Within r²SCAN+rVV10, MnThTe3 (Cmcm) is found to have a Te a-axis RMS displacement at 298 K of 0.096 Å, an rms displacement u_rms of Te along [010] at T = 298 K of 0.100 Å and a root mean square atomic displacement (Te, ∥ c, 298 K) of 0.091 Å.
Within r²SCAN+U, LiFePO4 (Pnma) is found to have a Li a-axis RMS displacement at 298 K of 0.144 Å, an rms displacement u_rms of Li along [010] at T = 298 K of 0.124 Å, a root mean square atomic displacement (Li, ∥ c, 298 K) of 0.124 Å, a Fe a-axis RMS displacement at 298 K of 0.075 Å, an rms displacement u_rms of Fe along [010] at T = 298 K of 0.073 Å and a root mean square atomic displacement (Fe, ∥ c, 298 K) of 0.080 Å.
MgNb2O6 (P21/c) was studied in DFT (r2SCAN), where its O a-axis RMS displacement at 298 K equals 0.073 Å, its rms displacement u_rms of O along [010] at T = 298 K equals 0.082 Å and its root mean square atomic displacement (O, ∥ c, 298 K) equals 0.078 Å.
HfFeSi (Pnma) was studied in DFT (r2SCAN), where its Hf a-axis RMS displacement at 298 K equals 0.058 Å, its rms displacement u_rms of Hf along [010] at T = 298 K equals 0.058 Å, its root mean square atomic displacement (Hf, ∥ c, 298 K) equals 0.057 Å, its Fe a-axis RMS displacement at 298 K equals 0.063 Å, its rms displacement u_rms of Fe along [010] at T = 298 K equals 0.071 Å and its root mean square atomic displacement (Fe, ∥ c, 298 K) equals 0.060 Å.
Within DFT (r2SCAN), Ba4Ta2WO12 (R3m) is found to have a root mean square atomic displacement (O, ∥ c, 298 K) of 0.087 Å and an rms vibrational amplitude of oxygen in a direction perpendicular to c at 298 K of 0.090 Å.
KNdPdO3 (C2/m) was studied in DFT (r2SCAN), where its Pd a-axis RMS displacement at 298 K equals 0.062 Å, its rms displacement u_rms of Pd along [010] at T = 298 K equals 0.056 Å, its root mean square atomic displacement (Pd, ∥ c, 298 K) equals 0.084 Å, its O a-axis RMS displacement at 298 K equals 0.084 Å, its rms displacement u_rms of O along [010] at T = 298 K equals 0.080 Å and its root mean square atomic displacement (O, ∥ c, 298 K) equals 0.109 Å.
La4Co3MnO12 (P-1) was studied in r²SCAN+U, where its Mn a-axis RMS displacement at 298 K equals 0.054 Å, its rms displacement u_rms of Mn along [010] at T = 298 K equals 0.055 Å, its root mean square atomic displacement (Mn, ∥ c, 298 K) equals 0.056 Å, its O a-axis RMS displacement at 298 K equals 0.083 Å, its rms displacement u_rms of O along [010] at T = 298 K equals 0.089 Å and its root mean square atomic displacement (O, ∥ c, 298 K) equals 0.085 Å.
Within DFT (r2SCAN), Ba7Ag(BO3)6 (P-1) is found to have an Ag a-axis RMS displacement at 298 K of 0.081 Å, an rms displacement u_rms of Ag along [010] at T = 298 K of 0.081 Å, a root mean square atomic displacement (Ag, ∥ c, 298 K) of 0.093 Å, a Ba a-axis RMS displacement at 298 K of 0.108 Å, an rms displacement u_rms of Ba along [010] at T = 298 K of 0.109 Å and a root mean square atomic displacement (Ba, ∥ c, 298 K) of 0.109 Å.
Within DFT (r2SCAN), Sc6Sn2O (P-3m1) is found to have a root mean square atomic displacement (Sc, ∥ c, 298 K) of 0.083 Å, an rms vibrational amplitude of scandium in a direction perpendicular to c at 298 K of 0.085 Å, a root mean square atomic displacement (Sn, ∥ c, 298 K) of 0.081 Å, an rms vibrational amplitude of tin in a direction perpendicular to c at 298 K of 0.078 Å, a root mean square atomic displacement (O, ∥ c, 298 K) of 0.079 Å and an rms vibrational amplitude of oxygen in a direction perpendicular to c at 298 K of 0.085 Å.
Within DFT (r2SCAN), CaIrSn2 (Cmcm) is found to have a Ca a-axis RMS displacement at 298 K of 0.097 Å, an rms displacement u_rms of Ca along [010] at T = 298 K of 0.089 Å, a root mean square atomic displacement (Ca, ∥ c, 298 K) of 0.106 Å, an Ir a-axis RMS displacement at 298 K of 0.073 Å, an rms displacement u_rms of Ir along [010] at T = 298 K of 0.080 Å and a root mean square atomic displacement (Ir, ∥ c, 298 K) of 0.077 Å.
gamma-CuMoO4 was studied in DFT (r2SCAN), where its Cu a-axis RMS displacement at 298 K equals 0.069 Å, its rms displacement u_rms of Cu along [010] at T = 298 K equals 0.104 Å, its root mean square atomic displacement (Cu, ∥ c, 298 K) equals 0.096 Å, its Mo a-axis RMS displacement at 298 K equals 0.064 Å, its rms displacement u_rms of Mo along [010] at T = 298 K equals 0.081 Å and its root mean square atomic displacement (Mo, ∥ c, 298 K) equals 0.077 Å.
Zn2Ge2AsP3 (C2) was studied in DFT (r2SCAN), where its As a-axis RMS displacement at 298 K equals 0.084 Å, its rms displacement u_rms of As along [010] at T = 298 K equals 0.082 Å, its root mean square atomic displacement (As, ∥ c, 298 K) equals 0.083 Å, its P a-axis RMS displacement at 298 K equals 0.081 Å, its rms displacement u_rms of P along [010] at T = 298 K equals 0.083 Å and its root mean square atomic displacement (P, ∥ c, 298 K) equals 0.082 Å.
Y3TaO7 (P-1) was studied in DFT (r2SCAN), where its Y a-axis RMS displacement at 298 K equals 0.064 Å, its rms displacement u_rms of Y along [010] at T = 298 K equals 0.067 Å, its root mean square atomic displacement (Y, ∥ c, 298 K) equals 0.072 Å, its Ta a-axis RMS displacement at 298 K equals 0.053 Å, its rms displacement u_rms of Ta along [010] at T = 298 K equals 0.060 Å and its root mean square atomic displacement (Ta, ∥ c, 298 K) equals 0.058 Å.
ThTe2I2 (C2/m) was studied in r²SCAN+rVV10, where its I a-axis RMS displacement at 298 K equals 0.142 Å, its rms displacement u_rms of I along [010] at T = 298 K equals 0.155 Å and its root mean square atomic displacement (I, ∥ c, 298 K) equals 0.132 Å.
Within DFT (r2SCAN), Gd2Pd2O5 (P42/m) is found to have a root mean square atomic displacement (Gd, ∥ c, 298 K) of 0.072 Å, an rms vibrational amplitude of gadolinium in a direction perpendicular to c at 298 K of 0.071 Å, a root mean square atomic displacement (Pd, ∥ c, 298 K) of 0.058 Å, an rms vibrational amplitude of palladium in a direction perpendicular to c at 298 K of 0.064 Å, a root mean square atomic displacement (O, ∥ c, 298 K) of 0.073 Å and an rms vibrational amplitude of oxygen in a direction perpendicular to c at 298 K of 0.079 Å.
Within DFT (r2SCAN), O3-NaVS2 (R-3m) is found to have a root mean square atomic displacement (Na, ∥ c, 298 K) of 0.114 Å, an rms vibrational amplitude of sodium in a direction perpendicular to c at 298 K of 0.121 Å, a root mean square atomic displacement (V, ∥ c, 298 K) of 0.091 Å, an rms vibrational amplitude of vanadium in a direction perpendicular to c at 298 K of 0.090 Å, a root mean square atomic displacement (S, ∥ c, 298 K) of 0.088 Å and an rms vibrational amplitude of sulfur in a direction perpendicular to c at 298 K of 0.086 Å.